Simulation summary

| Compound | Case | Theory | Remark | Nuclear stopping cross section at 459 eV [eV Å²] | Nuclear stopping cross section at 1378 eV [eV Å²] | Nuclear stopping cross section at 4592 eV [eV Å²] | Nuclear stopping cross section at 13776 eV [eV Å²] |
|---|---|---|---|---|---|---|---|
| Fe + Hg system (two neutral atoms in free space) | lowest electronic state found, classical scattering by the repulsive part of the potential, Hg striking Fe at rest, by laboratory energy | scalar-relativistic r2SCAN | not checked against measurements | 723 | 1350 | 2530 | 4230 |